{"formula": "rorisite (CaFCl)", "sg": "No. 129", "case": "+2.4% biaxial strain in the (001) plane, other dimensions held", "xc": "r²SCAN", "lowest optical phonon at the zone centre (negative if imaginary) [cm⁻¹]": 120.0}
{"formula": "tetragonal Cu4Au", "sg": "No. 139", "xc": "PET-MAD-S 1.6 (machine-learned potential)", "lowest optical phonon at the zone centre (negative if imaginary) [cm⁻¹]": 74.64}
{"formula": "tetragonal Al2Sr2O5", "sg": "No. 123", "xc": "PBEsol", "lowest optical phonon at the zone centre (negative if imaginary) [cm⁻¹]": 129.7, "onset of strong absorption (10 per μm) [eV]": 4.365, "reflectance at 589 nm [%]": 11.64, "refractive index at 589 nm": 2.035, "extinction coefficient at 589 nm": 0.000, "refractive index at 193 nm": 2.314}
{"formula": "cubic carbon diselenide", "sg": "No. 205", "case": "at 1.5 GPa", "xc": "vdW-DF2", "lowest optical phonon at the zone centre (negative if imaginary) [cm⁻¹]": 30.24}
{"formula": "monoclinic WLuO4", "sg": "No. 15", "xc": "PET-OMat-S (machine-learned potential)", "lowest optical phonon at the zone centre (negative if imaginary) [cm⁻¹]": 100.0}
{"formula": "rhombohedral Pd3Pt2Co", "sg": "No. 155", "xc": "EAM (force field)", "lowest optical phonon at the zone centre (negative if imaginary) [cm⁻¹]": 82.11}
{"formula": "tetragonal Al2NiMn", "sg": "No. 123", "xc": "MACE-MPA-0 (machine-learned potential)", "lowest optical phonon at the zone centre (negative if imaginary) [cm⁻¹]": 149.0}
{"formula": "trigonal Al4Ga2P3As3", "sg": "No. 156", "xc": "MACE-MPA-0 (machine-learned potential)", "lowest optical phonon at the zone centre (negative if imaginary) [cm⁻¹]": 45.16}
{"formula": "BaSrSnO4", "sg": "Cmcm", "xc": "MACE-MPA-0 (machine-learned potential)", "lowest optical phonon at the zone centre (negative if imaginary) [cm⁻¹]": -76.28}
{"formula": "HfRh5", "sg": "Cmmm", "xc": "PET-OMAD-S (machine-learned potential)", "lowest optical phonon at the zone centre (negative if imaginary) [cm⁻¹]": 119.1}
{"formula": "orthorhombic Y8C2BiP3", "sg": "No. 38", "xc": "PBEsol", "lowest optical phonon at the zone centre (negative if imaginary) [cm⁻¹]": -88.73}
{"formula": "rhombohedral LiCuPdLa", "sg": "No. 160", "xc": "HSE06", "lowest optical phonon at the zone centre (negative if imaginary) [cm⁻¹]": 77.76}
{"formula": "orthorhombic TlCs2Br3", "sg": "No. 71", "xc": "PET-OMat-S (machine-learned potential)", "lowest optical phonon at the zone centre (negative if imaginary) [cm⁻¹]": -31.16}
{"formula": "triclinic C10H12N2O8S2", "sg": "No. 2", "case": "at 2 GPa", "xc": "r²SCAN+D3(BJ)", "lowest optical phonon at the zone centre (negative if imaginary) [cm⁻¹]": 68.73}
{"formula": "monoclinic C6H6BrN", "sg": "No. 11", "case": "at 6 GPa", "xc": "PET-OMAD-S+D3(BJ) (machine-learned potential)", "lowest optical phonon at the zone centre (negative if imaginary) [cm⁻¹]": 46.21}
{"formula": "trigonal Zn7CaO8", "sg": "No. 156", "xc": "MACE-MPA-0+D3(BJ) (machine-learned potential)", "lowest optical phonon at the zone centre (negative if imaginary) [cm⁻¹]": 77.15}
{"formula": "Zn2Si2SbPAs2", "sg": "C2", "xc": "PET-OMAD-S (machine-learned potential)", "lowest optical phonon at the zone centre (negative if imaginary) [cm⁻¹]": 72.45}
{"formula": "orthorhombic Be2Cd3S5", "sg": "No. 44", "xc": "PET-OMat-S (machine-learned potential)", "lowest optical phonon at the zone centre (negative if imaginary) [cm⁻¹]": 47.24}
{"formula": "orthorhombic Rh3B2", "sg": "No. 74", "xc": "MACE-MPA-0 (machine-learned potential)", "lowest optical phonon at the zone centre (negative if imaginary) [cm⁻¹]": 81.88}
{"formula": "rhombohedral ordered Hg0.8Mg0.2Se0.4Te0.6", "sg": "No. 160", "xc": "MACE-MPA-0 (machine-learned potential)", "lowest optical phonon at the zone centre (negative if imaginary) [cm⁻¹]": 18.17}
{"formula": "orthorhombic PbNi8Gd2Ge", "sg": "No. 71", "xc": "PET-OMat-S (machine-learned potential)", "lowest optical phonon at the zone centre (negative if imaginary) [cm⁻¹]": 77.75}
{"formula": "Co4AgPd", "sg": "P4/mmm", "xc": "PET-OMat-S (machine-learned potential)", "lowest optical phonon at the zone centre (negative if imaginary) [cm⁻¹]": 80.77}
{"formula": "triclinic Ni2UP2O10", "sg": "No. 2", "xc": "PET-OMat-S (machine-learned potential)", "lowest optical phonon at the zone centre (negative if imaginary) [cm⁻¹]": 99.89}
{"formula": "cubic trimanganese silicide", "sg": "No. 223", "xc": "PET-OMat-S (machine-learned potential)", "lowest optical phonon at the zone centre (negative if imaginary) [cm⁻¹]": 174.0}
{"formula": "HI3", "sg": "P21/m", "xc": "PET-MAD-S 1.6+D3(BJ) (machine-learned potential)", "lowest optical phonon at the zone centre (negative if imaginary) [cm⁻¹]": -278.2}
{"formula": "carbon dioxide-III", "case": "at 2 GPa", "xc": "LDA", "lowest optical phonon at the zone centre (negative if imaginary) [cm⁻¹]": 89.17}
{"formula": "HfPd5Al4", "sg": "P4/mmm", "xc": "PBEsol", "lowest optical phonon at the zone centre (negative if imaginary) [cm⁻¹]": 58.66}
{"formula": "cubic InBa3O", "sg": "No. 221", "xc": "MACE-MPA-0 (machine-learned potential)", "lowest optical phonon at the zone centre (negative if imaginary) [cm⁻¹]": 44.17}
{"formula": "beta-beryllium monoxide", "case": "+1% biaxial strain in the (001) plane", "xc": "Tersoff (force field)", "lowest optical phonon at the zone centre (negative if imaginary) [cm⁻¹]": 218.8}
{"formula": "triclinic C20H10N2", "sg": "No. 2", "case": "at 4.5 GPa", "xc": "PET-OMAD-S+D3(BJ) (machine-learned potential)", "lowest optical phonon at the zone centre (negative if imaginary) [cm⁻¹]": 62.35}
{"formula": "tetragonal ZnV2CrN", "sg": "No. 123", "xc": "r²SCAN", "remark": "doubtful", "lowest optical phonon at the zone centre (negative if imaginary) [cm⁻¹]": 122.6}
{"formula": "cubic SnCuPd2", "sg": "No. 225", "xc": "LDA", "lowest optical phonon at the zone centre (negative if imaginary) [cm⁻¹]": 129.7}